When MgBe3SiP4 (P63mc) is calculated with r²SCAN, the magnetic moment is 0.0 μB/atom. We ran r2SCAN+rVV10 on a (110) slab of zinc-blende magnesium telluride and found that its ionization potential is 6.1 eV. When AlCr2TiN4 (Imma) is calculated with r²SCAN, the largest atomic moment is 2.30 μB, the magnetisation is 0.33 T, the size of the spin polarisation at Fermi level is 86 % and the lead of parallel spins over the best other order is -28 meV per magnetic atom. When FeCoGe2 (R3m) is calculated with r²SCAN, the volume is 15 Å³/atom. We ran r2SCAN+rVV10 on CaCl2F8 (P4/mcc) and found that its formation energy is -1.7 eV/atom. We ran r2SCAN+U on BaSrTiF6 (C2/m) and found that its formation energy is -3.9 eV/atom. We ran r2SCAN+rVV10 on Fr4Sr3CaBi4 (Pm) and found that its bulk modulus is 20 GPa. We ran r²SCAN on Hf2TiNbGa2 (P42/mmc) and found that its formation energy is -0.5 eV/atom. When WMn6Al (Pmmm) is calculated with r²SCAN, the magnetic moment is 0.2 μB/atom. When YAl3Se6 (P1) is calculated with r2SCAN+rVV10, the volume is 26 Å³/atom. When Ta3BC2 (Cmcm) is calculated with r²SCAN, the density is 14.25 g/cm³, the energy above competing phases is 2 meV/atom, the cohesive energy is 8.30 eV/atom and the states at Fermi level is 0.21 per eV per atom. When Lu2ZrO5 (P-1) is calculated with r²SCAN, the magnetic moment is 0.0 μB/atom. When Mg2Nb3W5 (R-3m) is calculated with r²SCAN, the magnetic moment is 0.0 μB/atom. We ran HSE06 on TlAuO2 (Cmcm) and found that its calculated least direct gap is 2.49 eV and its calculated band gap with spin-orbit coupling is 2.12 eV. We ran r²SCAN on FeCo4Ga (C2/m) and found that its magnetic moment is 1.6 μB/atom. We ran r2SCAN+rVV10 on Pt3P7 (P1) and found that its calculated band gap is 1.2 eV. When SnMo2Se5 (P63mc) is calculated with r2SCAN+rVV10, the formation energy is -0.6 eV/atom. When Magnéli phase V6O11 is calculated with r2SCAN+U, the shear modulus is 97 GPa and the Young's modulus is 251 GPa. We ran r²SCAN on MoNi4P (P21/m) and found that its density is 8.84 g/cm³, its energy above competing phases is 32 meV/atom, its cohesive energy is 4.89 eV/atom and its states at Fermi level is 0.86 per eV per atom. We ran r2SCAN+rVV10 on FeSnAs (Pmn21) and found that its density is 7.40 g/cm³, its energy above competing phases is 126 meV/atom, its cohesive energy is 3.78 eV/atom and its states at Fermi level is 0.20 per eV per atom. When Ga2CrO5 (P2/m) is calculated with r2SCAN+U, the formation energy is -2.1 eV/atom. When MgAgAuGe (P63mc) is calculated with the learned potential PET-MAD, at its own relaxed structure and not DFT's, the volume in a learned potential, at its own relaxed structure is 18.51 Å³ per atom, the formation energy in a learned potential, at its own relaxed structures is -0.141 eV per atom and the energy above rivals in a learned potential, at its own relaxed structures is 159 meV per atom. When Ba2HfReN5 (Pnma) is calculated with r²SCAN, the formation energy is -1.2 eV/atom. When Hf3TaRh (I4mm) is calculated with PBEsol, the volume is 19 Å³/atom. We ran r²SCAN on TiTa2AgZnSn2Ge (Pm) (remark: the magnetic order is undecided) and found that its magnetic moment is 0.0 μB/atom. When Ba3Sn4Ge2 (Pnma) is calculated with r²SCAN, the formation energy is -0.6 eV/atom. We ran r²SCAN on HfWO4 (P21/c) and found that its formation energy is -2.9 eV/atom. We ran HSE06 on delafossite CuCoO2 (R-3m) and found that its calculated least direct gap is 3.26 eV, its density is 6.54 g/cm³ and its energy above competing phases is 20 meV/atom. We ran r²SCAN on PmUSn3 (Pmmn) (remark: 4f moments left out) and found that its magnetic moment is 0.0 μB/atom. We ran r2SCAN+U on Na2NiIn2O5 (R3m) and found that its formation energy is -1.7 eV/atom. When Mg4InPSe4 (P3m1) is calculated with r2SCAN+rVV10, the formation energy is -1.2 eV/atom. We ran r²SCAN on Ti2MoN4 (P63/mmc) and found that its density is 5.17 g/cm³ and its cohesive energy is 6.05 eV/atom.